{"compound": "amorphous-phase Ga2O3", "system": "Ga atom (bonded to 5 O; 3.48 Å from the defect) at interstitial H (charge -1; as a hydroxyl; nearest metals Ga at 2.3 Å, Ga at 2.5 Å, Ga at 2.7 Å, Ga at 2.8 Å and Ga at 3.0 Å)", "method": "r²SCAN", "remark": "such values missed their lab check; a learned potential made the glass; metals trap two of the electrons; includes a lasting rearrangement of the glass", "C_Q (e²qQ/h) of ⁷¹Ga [MHz]": -12.1, "quadrupole asymmetry parameter η": 0.29}
{"compound": "amorphous ternary oxide containing gallium and zinc in a mole ratio of 1 to 1", "system": "Ga atom (bonded to 4 O at 1.80 to 1.86 Å), defect-free, quenched sample 6", "method": "LAK on r2SCAN geometries", "remark": "such values missed their lab check; a learned potential made the glass", "C_Q (e²qQ/h) of ⁷¹Ga [MHz]": -10.5}
{"compound": "amorphous ternary oxide containing indium and gallium in a mole ratio of 1 to 5", "system": "Ga atom (with a share of the trapped electrons; neighbours O at 1.89, 1.92 and 1.92 Å; H at 2.13 Å; nearest metal Ga at 2.39 Å; 1.44 Å from the defect) at an O vacancy holding one H (charge -1; as H on metal; the missing O was bonded to 1 In and 2 Ga; nearest metals Ga at 1.4 Å, Ga at 1.6 Å, In at 2.4 Å, Ga at 2.9 Å and Ga at 3.4 Å)", "method": "r²SCAN", "remark": "such values missed their lab check; a learned potential made the glass; metals trap two of the electrons, and in HSE06 such forms are almost never as stable as charge +1", "C_Q (e²qQ/h) of ⁷¹Ga [MHz]": -27.6, "quadrupole asymmetry parameter η": 0.26}
{"compound": "amorphous ternary oxide containing gallium and zinc in a mole ratio of 2 to 1", "system": "Ga atom (neighbours O at 1.82, 1.83 and 1.94 Å; H at 1.60 Å; nearest metal Zn at 2.79 Å; 1.6 Å from the defect) at an O vacancy holding two H (charge 0; as two H on metals; the missing O was bonded to 2 Ga and 2 Zn; nearest metals Ga at 2.2 Å, Ga at 2.4 Å, Zn at 2.5 Å, Zn at 2.6 Å and Ga at 3.6 Å)", "method": "HSE06 on r2SCAN geometries", "remark": "such values missed their lab check; a learned potential made the glass", "C_Q (e²qQ/h) of ⁷¹Ga [MHz]": 26.8, "quadrupole asymmetry parameter η": 0.47}
{"compound": "amorphous In-Ga-Zn-O (In:Ga:Zn = 1:3:2)", "system": "Ga atom (bonded to 5 O; to 4 O without the defect; 2.57 Å from the defect) at interstitial H (charge -1; as a hydroxyl; nearest metals Zn at 2.3 Å, Zn at 2.4 Å, Ga at 2.6 Å, In at 2.6 Å and In at 3.0 Å)", "method": "LAK on r2SCAN geometries", "remark": "such values missed their lab check; a learned potential made the glass; metals trap two of the electrons, and in HSE06 such forms are almost never as stable as charge +1", "C_Q (e²qQ/h) of ⁷¹Ga [MHz]": 14.4}
{"compound": "amorphous ternary oxide containing gallium and zinc in a mole ratio of 5 to 1", "system": "Ga atom (bonded to 5 O at 1.83 to 2.14 Å), defect-free, quenched sample 7", "method": "r2SCAN with semicore states", "remark": "such values missed their lab check; a learned potential made the glass", "C_Q (e²qQ/h) of ⁷¹Ga [MHz]": -18.8}
{"compound": "amorphous In-Ga-Zn oxide (In:Ga:Zn = 3:2:1)", "system": "Ga atom (neighbours O at 1.83, 1.84, 2.06 and 2.30 Å; H at 1.59 Å; nearest metal Zn at 3.00 Å; 1.59 Å from the defect) at an O vacancy holding one H (charge -1; as H on metal; the missing O was bonded to 2 In and 2 Ga; nearest metals Ga at 1.6 Å, In at 2.1 Å, Ga at 2.2 Å, In at 2.8 Å and Zn at 3.4 Å)", "method": "LAK on r2SCAN geometries", "remark": "such values missed their lab check; a learned potential made the glass; it may ionize in a larger cell; metals trap two of the electrons, and in HSE06 such forms are almost never as stable as charge +1", "C_Q (e²qQ/h) of ⁷¹Ga [MHz]": 32.5, "quadrupole asymmetry parameter η": 0.50}
{"compound": "amorphous In-Ga-Zn oxide (In:Ga:Zn = 1:4:1)", "system": "Ga atom (bonded to 4 O; 3.98 Å from the defect) at an O vacancy (charge +2; the missing O was bonded to 2 Ga and 1 Zn; nearest metals Ga at 1.6 Å, Ga at 2.4 Å, Zn at 2.7 Å, Ga at 3.0 Å and Ga at 3.5 Å)", "method": "r²SCAN", "remark": "such values missed their lab check; a learned potential made the glass; includes a lasting rearrangement of the glass", "C_Q (e²qQ/h) of ⁷¹Ga [MHz]": 13.7, "quadrupole asymmetry parameter η": 0.74}
{"compound": "amorphous In-Ga-Zn-O (In:Ga:Zn = 5:1:3)", "system": "Ga atom (with a share of the trapped electrons; neighbours O at 1.95, 1.98, 2.05 and 2.15 Å; nearest metal Zn at 2.75 Å; 1.56 Å from the defect) at an O vacancy with one H 3.0 Å away (charge -1; as H on metal; the missing O was bonded to 1 Ga and 2 Zn; the metals nearest to the vacant site are Ga at 1.6 Å, Zn at 1.7 Å, Zn at 2.0 Å, Zn at 3.0 Å and Zn at 3.2 Å)", "method": "LAK on r2SCAN geometries", "remark": "such values missed their lab check; a learned potential made the glass; it may ionize in a larger cell; metals trap two of the electrons, and in HSE06 such forms are almost never as stable as charge +1", "C_Q (e²qQ/h) of ⁷¹Ga [MHz]": -16.9, "quadrupole asymmetry parameter η": 0.18}
{"compound": "amorphous In-Ga-Zn-O (In:Ga:Zn = 1:3:6)", "system": "Ga atom (bonded to 4 O at 1.83 to 1.92 Å), defect-free, quenched sample 8", "method": "LAK on r2SCAN geometries", "remark": "such values missed their lab check; a learned potential made the glass", "C_Q (e²qQ/h) of ⁷¹Ga [MHz]": 15.7}
{"compound": "amorphous In-Ga-Zn oxide (In:Ga:Zn = 2:1:1)", "system": "Ga atom (bonded to 4 O; to 5 O without the defect; 2.20 Å from the defect) at an O vacancy holding one H (charge +1; as H on metal; the missing O was bonded to 1 In and 2 Ga; nearest metals Ga at 1.7 Å, Ga at 2.2 Å, In at 2.3 Å, In at 3.0 Å and Zn at 3.4 Å)", "method": "LAK on r2SCAN geometries", "remark": "such values missed their lab check; a learned potential made the glass", "C_Q (e²qQ/h) of ⁷¹Ga [MHz]": 27.6}
{"compound": "amorphous In-Ga oxide (In:Ga = 1:1)", "system": "Ga atom (bonded to 4 O; to 5 O without the defect; 2.41 Å from the defect) at an O vacancy (charge +2; the missing O was bonded to 3 In and 1 Ga; nearest metals In at 2.3 Å, Ga at 2.4 Å, In at 2.6 Å, In at 2.8 Å and In at 3.8 Å)", "method": "LAK on r2SCAN geometries", "remark": "such values missed their lab check; a learned potential made the glass", "C_Q (e²qQ/h) of ⁷¹Ga [MHz]": 23.9}